First-principles data

Crystal  Symmetry  System  expt.  Method  Remark  Result
cubic La₃GaC  #221  keeping the Gd₃GaC lattice  -  PBEsol+U  -  electronic density of states near the Fermi level (within about 0.2 eV) 0.742 states/eV per atom
orthorhombic SrSiSn₃  #42  -  -  SOGGA11  doubtful  electronic density of states near the Fermi level (within about 0.2 eV) 0.385 states/eV per atom
Cu3Au-type MnNi₃  -  ε_biax = +0.8% in the (001) plane  unstrained MnNi3 (Pm-3m): ordered moment = 3.2 μB (for Mn, ordered alloy)  HSE  -  electronic density of states near the Fermi level (within about 0.2 eV) 0.314 states/eV per atom; spin polarisation in the vicinity of the Fermi level -23.06 %; largest local magnetic moment (spin contribution) 3.953 μB; strain energy per atom 0.610 meV/atom; mean biaxial stress (tension positive) 1.023 GPa
trigonal Ta₆CN₂  #149  -  -  r²SCAN  -  electronic density of states near the Fermi level (within about 0.2 eV) 0.283 states/eV per atom
tetragonal AuRhIn₂  #123  keeping the IrRhIn₂ lattice  -  LDA  -  electronic density of states near the Fermi level (within about 0.2 eV) 0.407 states/eV per atom; average band velocity magnitude at EF 7.364 10⁵ m/s
orthorhombic WVSiGe  #25  keeping the WTiSiGe lattice  -  LDA  -  electronic density of states near the Fermi level (within about 0.2 eV) 0.769 states/eV per atom
monoclinic V₂NbC₂  #15  -  -  WC  -  electronic density of states near the Fermi level (within about 0.2 eV) 0.560 states/eV per atom
orthorhombic La₂PtCu  #38  -  -  HSE  -  electronic density of states near the Fermi level (within about 0.2 eV) 0.745 states/eV per atom; average band velocity magnitude at EF 4.236 10⁵ m/s
La2GaAl  R3m  -  -  HISS  -  electronic density of states near the Fermi level (within about 0.2 eV) 0.485 states/eV per atom; average band velocity magnitude at EF 4.086 10⁵ m/s
hexagonal BaPtCu₄  #187  -  -  HSE  -  electronic density of states near the Fermi level (within about 0.2 eV) 0.265 states/eV per atom
tetragonal palladium monogermanide (PdGe)  #129  -  -  BLYP  -  electronic density of states near the Fermi level (within about 0.2 eV) 0.262 states/eV per atom; average band velocity magnitude at EF 7.114 10⁵ m/s
tetragonal sulfur (S)  #136  -  -  rVV10  -  electronic density of states near the Fermi level (within about 0.2 eV) 0.572 states/eV per atom; average band velocity magnitude at EF 4.943 10⁵ m/s
trigonal CaCo₂O₆  #162  uniaxially strained by +1.5% along [112̄0]  -  r²SCAN  doubtful: the cells may differ in a second way, such as a distortion that only some of them made, so their differences needn't come from the stated change  electronic density of states near the Fermi level (within about 0.2 eV) 0.483 states/eV per atom; strain energy per atom 0.379 meV/atom
LaPdIn2Si  Imm2  -  -  LDA  -  electronic density of states near the Fermi level (within about 0.2 eV) 0.255 states/eV per atom
tetragonal ZrTiAg  #107  uniaxially strained by +1% along [100]  -  TM  -  electronic density of states near the Fermi level (within about 0.2 eV) 0.622 states/eV per atom; average band velocity magnitude at EF 3.371 10⁵ m/s; strain energy per atom 0.472 meV/atom; uniaxial stress (+ tensile, − compressive) 1.057 GPa
PtNiAl2  Fm-3m  -  -  GAM  -  electronic density of states near the Fermi level (within about 0.2 eV) 0.404 states/eV per atom; average band velocity magnitude at EF 7.711 10⁵ m/s; polycrystalline shear modulus in the Voigt-Reuss-Hill approximation 62.94 GPa; aggregate Young's modulus Y (VRH) 167.6 GPa; C11 196.3 GPa; C12 149.7 GPa
tetragonal MoAgNi₂  #119  -  -  GGA-PBEsol  -  electronic density of states near the Fermi level (within about 0.2 eV) 1.012 states/eV per atom; average band velocity magnitude at EF 2.319 10⁵ m/s; polycrystalline shear modulus in the Voigt-Reuss-Hill approximation 62.81 GPa; aggregate Young's modulus Y (VRH) 172.0 GPa; C11 266.2 GPa; C12 224.7 GPa
Mn2CoSn  F-43m  -2.4% uniaxial strain along [111]  -  PBEsol+SOC  -  electronic density of states near the Fermi level (within about 0.2 eV) 1.306 states/eV per atom; largest local magnetic moment (spin contribution) 3.191 μB; magnitude of the largest atomic orbital magnetic moment 0.069 μB
trigonal Pt₃Au₂Cu  #164  -  -  r2SCAN+SOC  -  electronic density of states near the Fermi level (within about 0.2 eV) 0.492 states/eV per atom
tetragonal dizirconium silicide (Zr₂Si)  #140  -  -  LDA (VWN)  -  electronic density of states near the Fermi level (within about 0.2 eV) 0.518 states/eV per atom
tetragonal ScPtPd₂  #123  at p = 15 GPa  -  AM05  -  electronic density of states near the Fermi level (within about 0.2 eV) 0.718 states/eV per atom; average band velocity magnitude at EF 3.713 10⁵ m/s
tetragonal Nb₄N₅  #87  +1.6% (001) biaxial strain, out-of-plane dimension fixed  -  TASK  -  electronic density of states near the Fermi level (within about 0.2 eV) 0.218 states/eV per atom
cubic NbVRe₂  #225  -  -  r2SCAN+SOC  -  electronic density of states near the Fermi level (within about 0.2 eV) 0.313 states/eV per atom; average band velocity magnitude at EF 3.048 10⁵ m/s
Ti6O  P-31m  -  -  LDA (VWN)  -  electronic density of states near the Fermi level (within about 0.2 eV) 0.779 states/eV per atom
tetragonal YTa₂Ga₄  #139  -  -  GGA-PBEsol  -  electronic density of states near the Fermi level (within about 0.2 eV) 0.405 states/eV per atom
orthorhombic InAlPBi  #26  -  -  MS1  -  electronic density of states near the Fermi level (within about 0.2 eV) 0.024 states/eV per atom
monoclinic NbAu  #11  -  -  HSE12+SOC  -  electronic density of states near the Fermi level (within about 0.2 eV) 0.571 states/eV per atom; average band velocity magnitude at EF 5.472 10⁵ m/s
hexagonal HfTi₂  #191  keeping the HfZr₂ lattice  -  r2SCAN+SOC  -  electronic density of states near the Fermi level (within about 0.2 eV) 0.977 states/eV per atom; average band velocity magnitude at EF 1.799 10⁵ m/s
trigonal Cu₂In₂Sn  #164  keeping the Rh₂In₂Sn lattice  -  rSCAN  -  electronic density of states near the Fermi level (within about 0.2 eV) 0.327 states/eV per atom
cubic Mn₂CoSi  #216  keeping the Mn₂RuSi lattice  -  HSE  -  electronic density of states near the Fermi level (within about 0.2 eV) 0.172 states/eV per atom; spin polarisation in the vicinity of the Fermi level 56.34 %; largest local magnetic moment (spin contribution) 3.991 μB
trigonal HfTaS₃Se  #156  -  -  r2SCAN+rVV10  -  electronic density of states near the Fermi level (within about 0.2 eV) 0.361 states/eV per atom
tetragonal Mg₂Ti₂Pd  #139  -  -  OFR2  -  electronic density of states near the Fermi level (within about 0.2 eV) 1.125 states/eV per atom